{"compound": "α-cristobalite SiO2(101) with 4.9 single silanols per nm²", "system": "reaction O-H* + Si2H6 → O-SiH2(SiH3)* + H2 (first ligand exchange), 1.63 nm² cell", "method": "r2SCAN+rVV10", "Hirshfeld atomic charge q of the Si reaction center at the transition state [e]": 0.25, "vacuum-aligned highest occupied eigenvalue of the slab in the final state without any gas-phase product [eV]": -7.32, "E_LUMO − E_vac of the slab after reaction, with any gaseous byproduct removed [eV]": -1.53, "Δμz per cell (z outward, surface after the step minus surface before, any gaseous product removed) [e Å]": 0.11}